DFT results

At the r²SCAN level, ZnWSiN4 in P2_1 shows a net magnetic moment μ of 0.00 μ_B/atom.
According to r2SCAN+rVV10, ZrOS in P2_13 has a net magnetic moment μ of 0.00 μ_B/atom.
At the r2SCAN+rVV10 level, iron tantalum selenide (Fe3TaSe5) in P2_1/m shows a net magnetic moment μ of 0.00 μ_B/atom.
According to r²SCAN, TaNb3Mn8AlSn3 in Pm-3m has a net magnetic moment μ of 1.37 μ_B/atom.
According to r2SCAN+rVV10, intermetallic MgNi2Bi in P4/mmm has a net magnetic moment μ of 0.00 μ_B/atom.
According to r²SCAN, scandium nickel silicide (ScNiSi2) in Cmcm has a net magnetic moment μ of 0.00 μ_B/atom.
At the r2SCAN+D4 level, Hf2SeBr2 in P6_3/mmc shows a net magnetic moment μ of 0.00 μ_B/atom.
According to r²SCAN, Ag3GaSiO5 in P2_1/c has a net magnetic moment μ of 0.00 μ_B/atom.
At the r2SCAN+rVV10 level, ScGaSb2 in P3m1 shows a net magnetic moment μ of 0.00 μ_B/atom.
At the r²SCAN level, HfCuAsSe in P3m1 shows a net magnetic moment μ of 0.00 μ_B/atom.
At the r²SCAN level, GeW2O6 in C2/c shows a net magnetic moment μ of 0.00 μ_B/atom.
According to r2SCAN+U, V4SiCO8 in P-1 has a net magnetic moment μ of 0.14 μ_B/atom.
According to r²SCAN, scandium ruthenium molybdenum oxide (ScRuMoO6) in P4_2nm has a net magnetic moment μ of 0.11 μ_B/atom.
According to r²SCAN, ordered Sr0.5Ca0.5GeO3 in Pmn2_1 has a net magnetic moment μ of 0.00 μ_B/atom.
According to r2SCAN+U+rVV10, Fe3Sb2O7Br in R3m has a net magnetic moment μ of 0.00 μ_B/atom.
According to r2SCAN+U, CoFe2In3AlO10 in R3m (remark: the magnetic order is undecided) has a net magnetic moment μ of 0.00 μ_B/atom.
According to r²SCAN, B20 PtAl in P213 has a net magnetic moment μ of 0.00 μ_B/atom.
At the r²SCAN level, ordered Hf0.5Zr1.5C in Amm2 shows a net magnetic moment μ of 0.00 μ_B/atom.
At the r2SCAN+rVV10 level, BiI2F in P-3m1 shows a net magnetic moment μ of 0.00 μ_B/atom.
At the r2SCAN+rVV10 level, CrXeF6 in P2_1/c shows a net magnetic moment μ of 0.00 μ_B/atom.
At the r2SCAN+rVV10 level, HfTiSbSe6 in P2_1/m (remark: the magnetic order is undecided) shows a net magnetic moment μ of 0.01 μ_B/atom.
According to r²SCAN, intermetallic SrCr3Ga5 in P3m1 has a net magnetic moment μ of 0.01 μ_B/atom.
According to r²SCAN, CuSi2 in Pmma has a net magnetic moment μ of 0.00 μ_B/atom.
According to r2SCAN+rVV10, AgHg2BSe4 in I-4 has a net magnetic moment μ of 0.00 μ_B/atom.
According to r²SCAN, Mn4Ir3Al in I-4m2 has a net magnetic moment μ of 0.00 μ_B/atom.
At the r²SCAN level, strontium tantalum oxide (SrTa3O4) in P4mm shows a net magnetic moment μ of 0.00 μ_B/atom.
According to r2SCAN+U, YTi2O5 in C2/c has a net magnetic moment μ of 0.00 μ_B/atom.
At the r²SCAN level, intermetallic Ce3Pr in Pm-3m (remark: 4f moments left out; the magnetic order is undecided) shows a net magnetic moment μ of 0.27 μ_B/atom.
At the r²SCAN level, intermetallic Fe4Al9 in P4/mmm shows a net magnetic moment μ of 0.00 μ_B/atom.
According to r²SCAN, yttrium silver copper oxide (Y2AgCuO4) in I4/mmm has a net magnetic moment μ of 0.00 μ_B/atom.
According to r²SCAN, sodium iron chromium sulfide (NaFeCr4S8) in F-43m has a net magnetic moment μ of 0.50 μ_B/atom.
At the r²SCAN level, intermetallic MnAuGa in P6_3/mmc shows a net magnetic moment μ of 0.00 μ_B/atom.